{"formula": "β-Si3N4(0001) slab terminated by 6.0 NH2 and 6.0 NH per square nanometer of surface", "case": "F atom (bonded to Si; F-Si 1.59 Å; one of 2 alike) of intact adsorbed SiF4, coverage 0.67 per nm²", "xc": "HSE06 ΔSCF on r2SCAN+rVV10 geometries", "remark": "its lab check passed, but had no case like this", "core-level F 1s binding energy (from the vacuum level of the adsorbate-free surface, calibrated to one measured line) [eV]": 690.40}